Computed values

- NaY2Zn8In [Pmm2]: PBE DOS within ~0.4 eV of EF 0.486 states/eV per atom